As2BaCa2O8 (space group R-3) by AFQMC on cohesion (with the RPA's size correction) -> auxiliary-field QMC cohesive energy E_coh 5.13 eV atom⁻¹, correlation share of E_coh 41 %
MoN2 (space group P-6m2) by AFQMC on cohesion (with the RPA's size correction) -> auxiliary-field QMC cohesive energy E_coh 5.75 eV atom⁻¹, correlation share of E_coh 79 %
B2MoO6 (space group C2) by AFQMC on cohesion (with the RPA's size correction) -> auxiliary-field QMC cohesive energy E_coh 6.12 eV atom⁻¹, correlation share of E_coh 40 %
AlCaO4Y (space group I4mm) by AFQMC on cohesion (with the RPA's size correction) -> auxiliary-field QMC cohesive energy E_coh 6.48 eV atom⁻¹, correlation share of E_coh 30 %
scheelite-type GeO4Zr by AFQMC on cohesion (with the RPA's size correction) -> auxiliary-field QMC cohesive energy E_coh 6.39 eV atom⁻¹, correlation share of E_coh 36 %
stannite Cu2HgSiTe4 (space group I-42m) by AFQMC on cohesion (with the RPA's size correction) -> auxiliary-field QMC cohesive energy E_coh 2.93 eV atom⁻¹, correlation share of E_coh 58 %
BaSSe2 (space group P-42_1m) by AFQMC on cohesion (with the RPA's size correction) -> auxiliary-field QMC cohesive energy E_coh 3.77 eV atom⁻¹, correlation share of E_coh 46 %
LiBe4N3 (space group Cmcm) by AFQMC on cohesion (with the RPA's size correction) -> auxiliary-field QMC cohesive energy E_coh 4.81 eV atom⁻¹, correlation share of E_coh 31 %
B2O3-I by AFQMC on cohesion (with the RPA's size correction) -> auxiliary-field QMC cohesive energy E_coh 6.63 eV atom⁻¹, correlation share of E_coh 26 % [measured: cohesive energy 6.4718 eV per atom (hexagonal, 0 K)]
Al2CuN4P (space group Pc) by AFQMC on cohesion (with the RPA's size correction) -> auxiliary-field QMC cohesive energy E_coh 5.18 eV atom⁻¹, correlation share of E_coh 43 %
GeO4Si (space group I-4) by AFQMC on cohesion (with the RPA's size correction) -> auxiliary-field QMC cohesive energy E_coh 5.72 eV atom⁻¹, correlation share of E_coh 34 %
AgBr (space group P6_3/mmc) by AFQMC on cohesion (with the RPA's size correction) -> auxiliary-field QMC cohesive energy E_coh 2.63 eV atom⁻¹, correlation share of E_coh 44 % [measured: AgBr (Fm-3m): cohesive energy 496.8 kJ/mol (298 K)]